Calculated properties

r2SCAN gives Sc3AlCrN5 (Pm) a density of 4.40 g/cm³, an energy above competing phases of 75 meV/atom and a cohesive energy of 6.05 eV/atom. r2SCAN+rVV10 predicts that Al3CO2 (P3, no. 143) has a density of 3.35 g/cm³, an energy above competing phases of 112 meV/atom, a cohesive energy of 5.95 eV/atom and a states at Fermi level of 0.03 per eV per atom. PBEsol predicts that Fe6GaH (R-3) has a density of 8.35 g/cm³, an energy above competing phases of 96 meV/atom and a states at Fermi level of 0.86 per eV per atom. r2SCAN+rVV10 gives ordered KCrTe1.75Se0.25 (R3m, no. 160) a density of 4.98 g/cm³, an energy above competing phases of 79 meV/atom and a cohesive energy of 3.20 eV/atom. r2SCAN gives IrCaO4 (P2/c, no. 13) a density of 6.40 g/cm³ and a cohesive energy of 5.06 eV/atom. r2SCAN+rVV10 gives Bi2Cu2Se5 (P-3m1) a density of 6.99 g/cm³, an energy above competing phases of 49 meV/atom, a cohesive energy of 3.26 eV/atom and a states at Fermi level of 0.26 per eV per atom. r2SCAN+U+rVV10 gives MnHg2F6 (C2/c, no. 15) a density of 7.52 g/cm³ and an energy above competing phases of 23 meV/atom. r2SCAN predicts that InBe2Si2N5 (P2_1, no. 4) has a density of 4.35 g/cm³, an energy above competing phases of 80 meV/atom and a cohesive energy of 5.39 eV/atom. r2SCAN+U+rVV10 gives Nb2VO7 (Cc) a density of 5.14 g/cm³ and an energy above competing phases of 30 meV/atom. r2SCAN predicts that Ge2RuO6 (Pbcn) has a density of 6.57 g/cm³ and a cohesive energy of 4.99 eV/atom. r2SCAN+rVV10 gives Zn2IrSb (P2_1/c, no. 14) a density of 10.31 g/cm³, an energy above competing phases of 106 meV/atom, a cohesive energy of 3.65 eV/atom and a states at Fermi level of 0.08 per eV per atom. r2SCAN predicts that Y2Sr3Sb4 (R3c, no. 161) has a density of 5.09 g/cm³, an energy above competing phases of 80 meV/atom and a cohesive energy of 3.89 eV/atom. r2SCAN+rVV10 predicts that NaSc2O6P (P2_1/c, no. 14) (no spin) has a density of 3.41 g/cm³ and a cohesive energy of 6.23 eV/atom. r2SCAN+rVV10 predicts that ZrPt2Se4 (R-3m, no. 166) has a density of 8.53 g/cm³, an energy above competing phases of 59 meV/atom, a cohesive energy of 4.99 eV/atom and a states at Fermi level of 0.34 per eV per atom. r2SCAN predicts that MnPd5As (P4/mmm) has a density of 10.09 g/cm³, an energy above competing phases of -37 meV/atom, a cohesive energy of 4.25 eV/atom and a states at Fermi level of 0.24 per eV per atom. r2SCAN predicts that WLaSr3N5 (P-1, no. 2) has a density of 6.01 g/cm³, an energy above competing phases of 72 meV/atom and a cohesive energy of 5.30 eV/atom. r2SCAN+rVV10 predicts that FeNiCuKrS4 (C2/m, no. 12) has a density of 4.09 g/cm³, an energy above competing phases of 91 meV/atom, a cohesive energy of 3.65 eV/atom and a states at Fermi level of 0.35 per eV per atom. r2SCAN+rVV10 predicts that HfGe4Bi5 (Pm, no. 6) has a density of 9.05 g/cm³, an energy above competing phases of 102 meV/atom, a cohesive energy of 3.62 eV/atom and a states at Fermi level of 0.26 per eV per atom. r2SCAN+rVV10 gives Ni2HfZrS6 (P-3m1) a density of 5.10 g/cm³, an energy above competing phases of 28 meV/atom, a cohesive energy of 5.35 eV/atom and a states at Fermi level of 0.07 per eV per atom. r2SCAN predicts that CaSiO3 (Imma, no. 74) has a density of 4.24 g/cm³, an energy above competing phases of 194 meV/atom and a cohesive energy of 6.14 eV/atom. In experiments on CaSiO3 (wollastonite, P-1), the density is 2.8 g/cm³ (specific gravity of mineral). r2SCAN predicts that Sn5ZnSr (R3m, no. 160) has a density of 5.59 g/cm³, an energy above competing phases of 123 meV/atom, a cohesive energy of 2.95 eV/atom and a states at Fermi level of 0.42 per eV per atom. r2SCAN+U predicts that Mo3O5 (C2/m, no. 12) has a density of 5.99 g/cm³ and an energy above competing phases of 138 meV/atom. r2SCAN predicts that Al5Be20CoFe4 (I-4, no. 82) has a density of 3.68 g/cm³, an energy above competing phases of 4 meV/atom, a cohesive energy of 4.13 eV/atom and a states at Fermi level of 0.26 per eV per atom. r2SCAN+U gives In3NiO6 (P2_1/c, no. 14) a density of 7.25 g/cm³ and an energy above competing phases of 96 meV/atom.